formula	space group	case	functional	remark	step dipole moment per repeat unit (positive when it reduces the work function) [D]
TiN	Fm-3m	open step along [11-2] on the Ti-ended (111) surface, unreconstructed, one layer high, from the vicinal (7 11 9) surface with terraces 13.4 Å wide, lowest-energy edge termination in PBEsol at midway chemical potentials, whose least coordinated atom is Ti with 3 neighbours, with 1 more N atom per period than the crystal and its terraces would have	r²SCAN+rVV10 on rescaled PBEsol geometries	run without spin, though a magnetic state lies lower; such dipoles came out smaller than the few measured ones	0.971